## cassiterite (tin dioxide), nitrogen substituting for oxygen, charge +1, spin 1, about Cs symmetry, nucleus: Sn with 6 O at 2.05 to 2.10 Å, 4.83 Å from the atom with the most spin
HSE results
remark: this charge is never the stable one; the isotropic part lacks core polarization
isotropic ¹¹⁹Sn hyperfine coupling constant A_iso: 19.6 MHz
A_dip(¹¹⁹Sn) (A∥ = A_iso + 2A_dip): -0.49 MHz